When CdPbSeTe (No. 156) (at a pressure of 4.5 GPa) is calculated with r2SCAN+rVV10, the volume per atom is 29.7 A^3/atom.

We ran optPBE-vdW on LiLaO2 (No. 166) (remark: without LO-TO splitting) and found that its highest-frequency Γ mode without LO–TO splitting is 775 cm^-1.

When Cd4Hg2STe5 (No. 156) (+2% isotropic strain within the (0001) plane) is calculated with PBEsol, the wavenumber of the lowest-lying optical phonon at the Brillouin zone centre (negative if imaginary) is 13.82 cm^-1.

When MgHg4STe4 (No. 119) (+1.5% isotropic strain within the (001) plane) is calculated with r2SCAN, the a-axis length is 4.637 Å, the unit-cell edge length c is 31.03 Å, the mass per unit volume is 6.816 g/cm3, the mean NN distance is 2.766 Å, the minimum first-shell distance around Te is 2.798 Å and the longest Te–X distance (X = first-shell neighbor) is 2.852 Å.

When lithium metathioborate (No. 122) is calculated with LAK, the volume per atom is 15.0 A^3/atom.

We ran HISS on LaPt2Al2 (No. 123) and found that its calculated band gap is 0.00 eV.

When Sc2In2O (No. 166) is calculated with MACE-MPA-0 (machine-learned potential), the bulk modulus B is 75 GPa.

We ran r2SCAN on CsBeP (No. 129) and found that its mass per unit volume is 3.860 g/cm3, its mean NN distance is 2.649 Å, its a-axis length is 3.921 Å, its unit-cell edge length c is 9.674 Å and its average of the 4 shortest interatomic distances from the Be site is 2.291 Å.

When WCo (No. 51) is calculated with HSE06, the wavenumber of the lowest-lying optical phonon at the Brillouin zone centre (negative if imaginary) is 58.35 cm^-1.

When Pt2PdAl (No. 69) is calculated with MACE-MPA-0 (machine-learned potential), the volume per atom is 15.1 A^3/atom.

When TaPt5 (C2/m) (+3% biaxial strain in the (001) plane) is calculated with EAM (force field), the strain energy is 8.717 meV/atom and the mean in-plane stress σ∥ (positive = tensile) is 2.427 GPa.

When Pb2CdTeO6 (No. 225) is calculated with mBEEF, the formation energy from the elements is -1.21 eV per atom.

When TiSSe (No. 62) (same cell size and shape as ZrSSe) is calculated with r2SCAN, the calculated band gap is 0.85 eV.

When In4Al2PSb5 (No. 156) (-3% isotropic strain within the (0001) plane) is calculated with r2SCAN, the a-axis length is 4.318 Å, the unit-cell edge length c is 22.44 Å, the mass per unit volume is 5.283 g/cm3, the mean NN distance is 2.672 Å, the minimum first-shell distance around In is 2.563 Å and the longest In–X distance (X = first-shell neighbor) is 2.823 Å.

We ran LDA on SrYGa4 (No. 119) and found that its density of electronic states g(E) within roughly 0.2 eV on either side of the Fermi level is 0.593 states/eV per atom.

When NbAuAl (No. 194) is calculated with HSE06, the bulk modulus B is 172 GPa.

When Hf3Fe2Ni (No. 123) (uniaxially strained by +3% along [100]) is calculated with HSE06 (remark: doubtful), the strain energy is 9.335 meV/atom.

When TiAl2Si (No. 139) is calculated with TM, the formation energy from the elements is -0.47 eV per atom.

When Ir3PtGe4 (No. 123) is calculated with PET-OMAD-S (machine-learned potential), the volume per atom is 14.6 A^3/atom.

We ran OFR2 on Pb3S2Se (Immm) (remark: doubtful) and found that its hole eff. mass (directional harmonic avg.) is 0.127 m0.

When Al2Si2O7 (No. 12) is calculated with r2SCAN, the average high-frequency dielectric constant is 2.892 and the polarization-averaged long-wavelength refractive index is 1.700. Experiment gives Al2Si2O7 (high-pressure phase) a refractive index of 1.757 (at 589 nm, mean index, synthesised above about 100 kbar, possible OH content).

We ran SevenNet-l3i5 (machine-learned potential) on VNi (P21/m) (+0.8% uniaxial strain along [010]) and found that its wavenumber of the lowest-lying optical phonon at the Brillouin zone centre (negative if imaginary) is 102.0 cm^-1.

When Y2Ga (No. 139) is calculated with AM05, the density of electronic states g(E) within roughly 0.2 eV on either side of the Fermi level is 0.877 states/eV per atom and the mean carrier speed at the Fermi energy is 2.689 10⁵ m/s.

When Ta2FeCoNi4 (Cmmm) is calculated with AM05 (remark: doubtful: it includes the strain energy of another functional's geometry), the formation energy from the elements is -0.27 eV per atom.

We ran SevenNet-0 (machine-learned potential) on Nb10PbSi (No. 12) (remark: without LO-TO splitting) and found that its highest-frequency Γ mode without LO–TO splitting is 247 cm^-1.

We ran LDA on RbNaPtH2 (No. 160) and found that its bulk modulus B is 14 GPa.

When scandium monosulfide (No. 194) is calculated with PBEsol, the Debye temperature (elastic) is 548.2 K.

We ran r2SCAN+SOC on YHfAl (No. 129) and found that its formation energy from the elements is -0.28 eV per atom.

We ran r2SCAN on Li2NbSbO6 (No. 148) and found that its formation energy from the elements is -2.30 eV per atom.

We ran MACE-MPA-0 (machine-learned potential) on CdTi5 (No. 187) (at a pressure of 10 GPa) and found that its wavenumber of the lowest-lying optical phonon at the Brillouin zone centre (negative if imaginary) is 54.14 cm^-1.

We ran PET-OMat-S (machine-learned potential) on Mn2CoPt9 (No. 164) (remark: not the ground state) and found that its volume per atom is 15.0 A^3/atom.

When MgZnCd2Te4 (Cm) (+3% biaxial strain in the (010) plane, other dimensions held) is calculated with DD-r2SCANH, the calculated band gap is 1.99 eV.